Computed values

gas-phase electron-impact dissociative ionization NiFCl + e⁻ → F⁺ + NiCl + 2e⁻
functional: ωB97M-V//ωB97X-D3(BJ)
remark: not checked against measurements; an electronic state is unsure
thermochemical threshold at 0 K: 22.05 eV